Simulation summary

Calculations on Na5H7Se4O18 in P-1 with r2SCAN meta-GGA yield a theoretical band gap of 4.4 eV.

With r2SCAN+U, we obtain for B2 Mn1 O4 in No. 60 a ΔHf of -2.5 eV atom⁻¹.

Calculations on Mg1 Ni7 S16 in No. 148 with r2SCAN meta-GGA yield a largest atomic magnetic moment of 1.34 Bohr magnetons, a μ_0M_s of 0.06 T and a lowest energy among non-FM spin configurations, referenced to FM of -86 meV per magnetic atom.

With r2SCAN meta-GGA, we obtain for Hf1 Ir1 Zr1 in No. 69 a ΔHf of -0.7 eV atom⁻¹.

With r2SCAN meta-GGA, we obtain for potassium hexabromostannate(IV) in No. 14 an atomic volume of 34 A^3/atom.

With r2SCAN+D4, we obtain for cadmium telluromolybdate in No. 113 a theoretical band gap of 3.5 eV. When CdMoTeO6 (P-421m) is measured, the band gap is 3.59 eV (tetragonal).

Calculations on Li2Ag5Cd in Pbam with r2SCAN meta-GGA yield a rigidity modulus of 26 GPa and an elastic modulus (E) of 70 GPa.

Calculations on the (10-10) surface of Sc3MgAg4 in R-3m with r2SCAN meta-GGA yield a workfunction of 3.5 eV.

Calculations on Fe2 O9 P2 Pb1 in No. 26 with r2SCAN+U yield a theoretical density of 4.87 g cm⁻³ and an energy above the lowest-energy combination of other phases of 19 meV per atom.

With r2SCAN meta-GGA, we obtain for a dilute Zn solute in Zr3NbC4 in R-3m a Zn solution enthalpy of 2.74 eV, a zinc solution energy E_sol at saturation of 2.75 eV and a relaxation volume of the Zn solute of 11.3 Å³.

With r2SCAN meta-GGA, we obtain for Ge1 In1 Se1 in No. 166 a K0 of 25 GPa.

Calculations on a (100)-oriented surface of Ag2 Cd1 S2 Si1 Te2 in No. 5 with r2SCAN+rVV10 (remark: may be polar) yield an E_surf of 0.9 J/m2.

Calculations on a (01-12)-oriented surface of Cd1 F6 Pt1 in No. 148 with r2SCAN meta-GGA yield an E_surf of 0.4 J/m2.

Calculations on Ge1 Ni1 Pt2 in No. 139 with r2SCAN meta-GGA yield a largest atomic magnetic moment of 0.47 Bohr magnetons, a μ_0M_s of 0.00 T, an abs((N_↑ − N_↓)/(N_↑ + N_↓)) at EF of 0.00 % and a lowest energy among non-FM spin configurations, referenced to FM of -4 meV per magnetic atom.

With r2SCAN+rVV10, we obtain for Ag1 Ga1 S1 Se1 in No. 9 a theoretical density of 5.27 g cm⁻³, an energy above the lowest-energy combination of other phases of 3 meV per atom and a cohesive energy of 3.56 eV atom⁻¹.

With r2SCAN meta-GGA, we obtain for the (111) surface of Li2Ag6Al in P42/mnm a workfunction of 3.5 eV.